DFT results

Crystal; Space group; Theory; Volume [A^3/atom]
ordered Ge0.5Si2.5N4; I-4; GFN1-xTB (tight binding); 10.6